formula  space group  system  method  remark  result
free pair of neutral gallium and thallium atoms  -  collision treated classically, repulsive wall only, lowest state found, as a function of relative translational energy  scalar-relativistic Hartree-Fock  not checked against measurements  momentum-transfer cross section at 100 eV 4.87 Å²; momentum-transfer cross section at 300 eV 3.17 Å²; momentum-transfer cross section at 1000 eV 1.78 Å²; momentum-transfer cross section at 3000 eV 0.981 Å²
gas-phase ion-pair formation e⁻ + ZnMe(NiPr2) → ZnMe⁻ + NiPr2⁺ (rearranged) + e⁻  -  -  B2GP-PLYP-D3(BJ)//ωB97X-D3(BJ)  not checked against measurements  0 K thermochemical threshold energy 7.43 eV
wurtzite indium nitride  P63mc, hexagonal  Ga at the In position (Ga_{In}), uncharged defects at 1E20/cm3, mean over crystal directions  r2SCAN + T-matrix and Boltzmann transport  this method missed its lab check  lattice thermal conductivity at room temperature with defect scattering from the mass difference only 87.8 W/mK; lattice thermal conductivity κ_L at room temperature including only the force-constant perturbation of the defect 96.1 W/mK
Ge (Fd-3m) doped with 1.85 at.% substitutional As (8.1×10²⁰ cm⁻³)  -  periodically repeated neutral dopants, lattice constants fixed at the undoped r2SCAN values, no SOC, L-point conduction band edge  HSE06 on r2SCAN geometries  this method missed its lab check; the sampled k-points may miss some valleys  increase in the optical gap ΔE_g,opt (undoped host, equal electron density in jellium) 0.474 eV; m*_opt (undoped host + jellium, same electron concentration) 0.175 m₀; Drude plasma frequency of the pristine host with the same electron concentration and a uniform compensating background 2.53 eV
polar o-phase (Pca21) Hf0.5Zr0.5O2 (111) film with 5 layers of metal ions and vacuum on both sides  -  polar axis [001], Hf planes alternating with Zr planes, O → 2 F substitution at a coverage of 1 per 45 Å² on each surface  r2SCAN+rVV10  not checked against measurements; the k-mesh can miss a band edge  ionization energy (IE) of the surface toward which the polarization points 6.63 eV; VBM depth below the vacuum level of the negative polar face 8.11 eV; P+ surface electron affinity 3.30 eV; E_ea (negatively polarised face) 4.78 eV; calculated band gap E_g (counting any surface states) 3.33 eV
Al/Ta co-doped tetragonal Hf0.5Zr0.5O2 (P42/nmc) with 12.5% Al and 12.5% Ta on the cation sites  -  zero stress, one Hf12Zr12Al4Ta4O64 special quasirandom structure (SQS)  r2SCAN+rVV10  the tetragonal cell is distorted, and is tetragonal only on average  cell volume divided by the number of cation sites 33.00 Å³
gas-phase ion-pair dissociation e⁻ + PtOBr → PtO⁺ + Br⁻ + e⁻  -  -  PBE0-D3(BJ)//ωB97X-D3(BJ)  not checked against measurements; a ground state's spin is unsure  0 K thermochemical threshold energy 9.42 eV
dehydrated amorphous SiO2 with strained, exposed Si sites and 1.4 free OH/nm²  -  N atom (in C9H17N2Zr; bonded to 2 C and Zr; N-C 1.44 to 1.45 Å, N-Zr 2.05 Å) of reacted ZrCp(NMe2)3 (split into C9H17N2Zr (on O) and C2H6N (on Si)), surface concentration Γ = 0.69 nm⁻²  r2SCAN+rVV10  one small patch, and a learned potential made the glass; the surface is metastable, as it has a lower form; other products may be lower  height h above the top non-H atom of the adsorbate-free slab 1.8 Å
monoclinic Al7BN8  Cm, monoclinic  Mg interstitial defect (Mg_{i}), alloy with an ordered atomic arrangement  r2SCAN with HSE06 band edges  a lower state may be missing; the guest may have taken a host atom's site; the carriers may be the host's own  ZPL (h⁺ capture at q = +1) 2.90 eV; lattice reorganization energy λ (h⁺ capture, initial q = +1) 1.31 eV; PL FWHM (300 K, hole capture, initial charge +1) 0.78 eV
hexagonal close-packed Ru(10-10) with one H adsorbate per cell  -  termination whose next layer down is at a depth of 0.78 Å, surface supercell area 92 Å²  r²SCAN  not checked against measurements  k∥-conserving fraction of electron reflection 0.87; interband reflection probability of electrons 0.52
amorphous Al2O3 with 7.2 OH per nm²  -  reaction [C5H9O2]* + MoCl5 → Cl* + [C5H9O2]MoCl4* at a full inhibitor layer of pivalic acid (bound by tBuCOOH + OH* → C5H9O2* + H2O; 3.6 per nm²), 1.11 nm² cell, gas at 10 Pa  transition-state theory on optB88-vdW//r2SCAN+rVV10  not checked against measurements; from a constrained structure, not a true saddle; one patch of a glass that a learned potential made; the slab has a lower form; with estimated vibrations  Arrhenius activation energy for reaction from the adsorbed state (400 °C) 3.59 eV; log10(k/s⁻¹) from the adsorbed state at 400 °C -16.6; decadic logarithm of the reaction probability per incident molecule at 400 °C -30.0
Ni(Me-amd) adsorbed on Al/Ni-terminated NiAl(110)  -  Me-amd: N,N'-dimethylacetamidinate  rev-vdW-DF2  -  shortest Ni_ads–Ni_surf distance 2.26 Å; nearest-neighbour Ni_ads–Al_surf distance 2.37 Å; nearest-neighbour N_ads–Al_surf distance 1.96 Å; length of the longest C-N bond within the adsorbed species 1.47 Å; r(C–C) within the adsorbate 1.51 Å; Ni–N bond length in the adsorbate 1.86 Å